Computed values

compound & symmetry & case & method & remark & result \\
\hline
V$_3$Mo$_2$ & Fmmm & - & GAM & - & near-Fermi-level density of states (DOS, window half-width ≈ 0.4 eV) 1.146 states/eV per atom \\
Sc$_2$Fe$_2$Al & Immm & - & MACE-MPA-0 (machine-learned potential) & without LO-TO splitting & maximum zone-center phonon frequency (no LO-TO splitting) 323 cm^-1 \\
ZrNi$_4$Sn & F$\bar{4}$3m & on the lattice of ZrNi4Zn & PBEsol+DMFT & - & largest screened d-shell local moment in the paramagnetic phase 0.094 μ_B; largest instantaneous d-shell magnetic moment 1.012 μ_B; effective mass enhancement 1.373 \\
CuNiIn3 & P3m1 & - & DFT (r2SCAN) & - & ρλ along the c-axis 20.74 10⁻¹⁶ Ω m² \\
ordered Sn$_{0.5}$Ge$_{0.5}$ & P3m1 & +0.75% biaxial strain in the (11-20) plane & GFN1-xTB (tight binding) & - & lowest Γ-point phonon frequency excluding acoustic modes (imaginary reported as negative) 20.71 cm^-1 \\
IrSnSe$_4$ & C2/m & -0.8% biaxial strain in the (100) plane & r2SCAN+D3(BJ) & without LO-TO splitting & maximum zone-center phonon frequency (no LO-TO splitting) 223 cm^-1 \\
VCu & P2$_1$/m & - & DFT (LDA) & doubtful & Fermi-surface average of v$_F$ 2.906 10⁵ m/s \\
CaZrPt$_2$Al & I$\bar{4}$m2 & - & PET-OMAD-S (machine-learned potential) & - & volume per atom 20.5 Å3/atom \\
MgYScPt$_2$ & I$\bar{4}$m2 & - & hybrid DFT (HSE06) & - & computed energy band gap 0.00 eV \\
Mg2TeH2 & I4/mmm & - & PET-MAD-S 1.6 (machine-learned potential) & - & ΔH$_f$ -0.35 eV atom⁻¹ \\
Ga$_5$AlAs$_4$Bi$_2$ & P3m1 & - & DFT (r2SCAN) & - & ΔH$_f$ -0.25 eV atom⁻¹ \\
Mg5CdO6 & P-6m2 & - & PBE0-1/3 & - & computed energy band gap 4.70 eV \\
V2Cr3 & I4/mmm & -1% biaxial strain in the (110) plane & MACE-MPA-0 (machine-learned potential) & - & lowest Γ-point phonon frequency excluding acoustic modes (imaginary reported as negative) 133.0 cm^-1 \\
LuB & P21/m & - & DFT (LDA) & - & near-Fermi-level density of states (DOS, window half-width ≈ 0.4 eV) 0.598 states/eV per atom \\
GaAl$_6$P$_4$As$_3$ & R3m & -2% biaxial strain in the (11-20) plane & GFN1-xTB (tight binding) & - & volume per atom 21.1 Å3/atom \\
Ti2IrGe5 & C222 & - & DFT (PBEsol) & - & ΔH$_f$ -0.37 eV atom⁻¹ \\
Ga3AlP3N & Pmm2 & - & DFT (PBEsol) & without LO-TO splitting & maximum zone-center phonon frequency (no LO-TO splitting) 520 cm^-1 \\
GaAl2P3 & P3m1 & at 1 GPa & DFT (PBEsol) & without LO-TO splitting & maximum zone-center phonon frequency (no LO-TO splitting) 447 cm^-1 \\
RuLiZn2 & P4/mmm & - & DFT (r2SCAN) & without LO-TO splitting & maximum zone-center phonon frequency (no LO-TO splitting) 400 cm^-1 \\
SiSSe & Ima2 & +1% biaxial strain in the (010) plane & PET-OMAD-S+D3(BJ) (machine-learned potential) & doubtful: it relaxed to a cell whose proportions differ from the given one's by over 8%; without LO-TO splitting & maximum zone-center phonon frequency (no LO-TO splitting) 568 cm^-1 \\
Hf$_2$RhAl$_3$ & R$\bar{3}$m & - & hybrid DFT (HSE06) & - & near-Fermi-level density of states (DOS, window half-width ≈ 0.2 eV) 0.526 states/eV per atom \\
Au2ZnSnSe3S & Cm & - & GW (G0W0 from HSE06) & - & computed energy band gap 0.70 eV \\
ordered Sn$_{0.5}$Ge$_{0.5}$O$_2$ & Cmmm & - & PBEsol on HSE06 bands with spin–orbit coupling & - & isotropic average of the electron mobility at T = 300 K 409.3 cm²/Vs; 300 K electron mobility averaged within the strain plane 362.1 cm²/Vs; μ$_e$,⊥(300 K) along the strain-plane normal 503.7 cm²/Vs \\
Al$_2$TeSe$_4$ & I4/m & -3% uniaxial strain along [110] & hybrid DFT (HSE06) & - & computed energy band gap 2.25 eV \\